r²SCAN predicts that orthorhombic HfCuZn2 (Cmcm) has a plasma frequency of 4.84 eV, an RMS Fermi velocity of 4.89 ×10⁵ m/s, a ρλ of 11.3 ×10⁻¹⁶ Ω m², a min. plasma freq. of 3.29 eV, a max. plasma freq. of 6.10 eV and a best-axis ρλ of 7.27 ×10⁻¹⁶ Ω m².
r²SCAN gives orthorhombic PuAl2Si2 (Imma) a plasma frequency of 1.63 eV, an RMS Fermi velocity of 2.32 ×10⁵ m/s, a ρλ of 48.2 ×10⁻¹⁶ Ω m², a min. plasma freq. of 0.67 eV, a max. plasma freq. of 2.28 eV and a best-axis ρλ of 27.7 ×10⁻¹⁶ Ω m².
r²SCAN predicts that monoclinic RhZn13 (C2/m) has a plasma frequency of 5.51 eV, an RMS Fermi velocity of 9.08 ×10⁵ m/s, a ρλ of 16.4 ×10⁻¹⁶ Ω m², a min. plasma freq. of 5.45 eV, a max. plasma freq. of 5.57 eV and a best-axis ρλ of 14.6 ×10⁻¹⁶ Ω m².
r²SCAN predicts that orthorhombic Sr3In8Ga3 (Immm) has a plasma frequency of 4.25 eV, an RMS Fermi velocity of 7.18 ×10⁵ m/s, a ρλ of 21.2 ×10⁻¹⁶ Ω m², a min. plasma freq. of 4.01 eV, a max. plasma freq. of 4.56 eV and a best-axis ρλ of 18.5 ×10⁻¹⁶ Ω m².
r2SCAN+U gives cubic AgMnO3 (Im-3) a plasma frequency of 2.79 eV, an RMS Fermi velocity of 4.10 ×10⁵ m/s, a ρλ of 26.9 ×10⁻¹⁶ Ω m² and a spin polarization P of the electric current of 100 %.
r²SCAN predicts that monoclinic Y2Pt2Ga (C2/c) has a plasma frequency of 3.07 eV, an RMS Fermi velocity of 3.63 ×10⁵ m/s, a ρλ of 20.5 ×10⁻¹⁶ Ω m², a min. plasma freq. of 2.48 eV, a max. plasma freq. of 3.62 eV and a best-axis ρλ of 15.6 ×10⁻¹⁶ Ω m².
r²SCAN predicts that Zr2V2C3 (C2/m) has a plasma frequency of 3.08 eV, an RMS Fermi velocity of 3.14 ×10⁵ m/s, a ρλ of 17.7 ×10⁻¹⁶ Ω m², a min. plasma freq. of 2.99 eV, a max. plasma freq. of 3.24 eV and a best-axis ρλ of 17.2 ×10⁻¹⁶ Ω m².
r2SCAN+rVV10 gives Ba2CaAu3Bi4 (P-4m2) a plasma frequency of 3.54 eV, an RMS Fermi velocity of 9.99 ×10⁵ m/s, a ρλ of 41.3 ×10⁻¹⁶ Ω m², a min. plasma freq. of 1.25 eV, a max. plasma freq. of 4.24 eV and a best-axis ρλ of 29.1 ×10⁻¹⁶ Ω m².
r²SCAN predicts that monoclinic NiCu (Cm) has a plasma frequency of 3.87 eV, an RMS Fermi velocity of 2.80 ×10⁵ m/s, a ρλ of 10.5 ×10⁻¹⁶ Ω m², a min. plasma freq. of 2.97 eV, a max. plasma freq. of 4.82 eV and a best-axis ρλ of 6.93 ×10⁻¹⁶ Ω m².
r2SCAN+U predicts that rhombohedral Ag3MnF8 (R-3) has a plasma frequency of 1.16 eV, an RMS Fermi velocity of 1.24 ×10⁵ m/s, a ρλ of 50.0 ×10⁻¹⁶ Ω m², a min. plasma freq. of 0.87 eV, a max. plasma freq. of 1.28 eV and a best-axis ρλ of 44.9 ×10⁻¹⁶ Ω m².
r²SCAN gives monoclinic Sc4Mn2Cu3C3 (C2/c) a plasma frequency of 1.84 eV, an RMS Fermi velocity of 2.24 ×10⁵ m/s, a ρλ of 36.7 ×10⁻¹⁶ Ω m², a min. plasma freq. of 1.65 eV, a max. plasma freq. of 2.07 eV and a best-axis ρλ of 32.7 ×10⁻¹⁶ Ω m².
r²SCAN predicts that orthorhombic HfZr3Ru4 (Pmmm) has a plasma frequency of 4.63 eV, an RMS Fermi velocity of 8.00 ×10⁵ m/s, a ρλ of 18.7 ×10⁻¹⁶ Ω m², a min. plasma freq. of 4.55 eV, a max. plasma freq. of 4.69 eV and a best-axis ρλ of 18.3 ×10⁻¹⁶ Ω m².
r²SCAN gives Sr2MgAl (P4/mmm) a plasma frequency of 4.13 eV, an RMS Fermi velocity of 5.71 ×10⁵ m/s, a ρλ of 18.2 ×10⁻¹⁶ Ω m², a min. plasma freq. of 3.58 eV, a max. plasma freq. of 4.39 eV and a best-axis ρλ of 15.9 ×10⁻¹⁶ Ω m².
r²SCAN predicts that BaMgAu2Ga2 (P-3m1) has a plasma frequency of 5.04 eV, an RMS Fermi velocity of 7.73 ×10⁵ m/s, a ρλ of 16.4 ×10⁻¹⁶ Ω m², a min. plasma freq. of 1.04 eV, a max. plasma freq. of 6.13 eV and a best-axis ρλ of 11.2 ×10⁻¹⁶ Ω m².
r²SCAN gives orthorhombic NiZr6N4 (Cmcm) a plasma frequency of 3.18 eV, an RMS Fermi velocity of 3.43 ×10⁵ m/s, a ρλ of 18.5 ×10⁻¹⁶ Ω m², a min. plasma freq. of 2.49 eV, a max. plasma freq. of 3.69 eV and a best-axis ρλ of 14.1 ×10⁻¹⁶ Ω m².
r²SCAN gives hexagonal CaNi4Ga6 (P-6m2) a plasma frequency of 5.01 eV, an RMS Fermi velocity of 6.45 ×10⁵ m/s, a ρλ of 13.8 ×10⁻¹⁶ Ω m², a min. plasma freq. of 3.59 eV, a max. plasma freq. of 7.03 eV and a best-axis ρλ of 7.46 ×10⁻¹⁶ Ω m².
r²SCAN gives tetragonal NbPt9Cu2 (P4/mmm) a plasma frequency of 4.29 eV, an RMS Fermi velocity of 3.01 ×10⁵ m/s, a ρλ of 9.08 ×10⁻¹⁶ Ω m², a min. plasma freq. of 3.66 eV, a max. plasma freq. of 4.58 eV and a best-axis ρλ of 8.07 ×10⁻¹⁶ Ω m².
r2SCAN+rVV10 predicts that CuTa2Se6 (C2/m) has a plasma frequency of 2.16 eV, an RMS Fermi velocity of 2.98 ×10⁵ m/s, a ρλ of 35.6 ×10⁻¹⁶ Ω m², a min. plasma freq. of 1.06 eV, a max. plasma freq. of 3.23 eV and a best-axis ρλ of 18.8 ×10⁻¹⁶ Ω m².
r²SCAN predicts that MgTaZn2 (P4/mmm) has a plasma frequency of 4.53 eV, an RMS Fermi velocity of 6.95 ×10⁵ m/s, a ρλ of 17.3 ×10⁻¹⁶ Ω m², a min. plasma freq. of 3.52 eV, a max. plasma freq. of 4.96 eV and a best-axis ρλ of 14.5 ×10⁻¹⁶ Ω m².
r²SCAN gives monoclinic Ag8Zn2Al (C2/m) a plasma frequency of 7.75 eV, an RMS Fermi velocity of 12.2 ×10⁵ m/s, a ρλ of 10.3 ×10⁻¹⁶ Ω m², a min. plasma freq. of 7.19 eV, a max. plasma freq. of 8.19 eV and a best-axis ρλ of 9.35 ×10⁻¹⁶ Ω m².
r²SCAN gives hexagonal Ba2CuZnSn2 (P-6m2) a plasma frequency of 3.04 eV, an RMS Fermi velocity of 6.00 ×10⁵ m/s, a ρλ of 35.3 ×10⁻¹⁶ Ω m², a min. plasma freq. of 0.32 eV, a max. plasma freq. of 3.71 eV and a best-axis ρλ of 23.7 ×10⁻¹⁶ Ω m².
r²SCAN gives orthorhombic Zr2Rh2Zn (Immm) a plasma frequency of 4.18 eV, an RMS Fermi velocity of 3.70 ×10⁵ m/s, a ρλ of 12.1 ×10⁻¹⁶ Ω m², a min. plasma freq. of 3.45 eV, a max. plasma freq. of 4.95 eV and a best-axis ρλ of 9.42 ×10⁻¹⁶ Ω m².
r²SCAN predicts that orthorhombic ZrFeB4 (Pbam) has a plasma frequency of 2.00 eV, an RMS Fermi velocity of 2.33 ×10⁵ m/s, a ρλ of 30.7 ×10⁻¹⁶ Ω m², a min. plasma freq. of 1.72 eV, a max. plasma freq. of 2.21 eV and a best-axis ρλ of 25.3 ×10⁻¹⁶ Ω m².
r²SCAN gives triclinic Cr12BP3 (P1) a plasma frequency of 0.80 eV, an RMS Fermi velocity of 0.98 ×10⁵ m/s, a ρλ of 80.2 ×10⁻¹⁶ Ω m², a min. plasma freq. of 0.67 eV, a max. plasma freq. of 0.91 eV and a best-axis ρλ of 64.5 ×10⁻¹⁶ Ω m².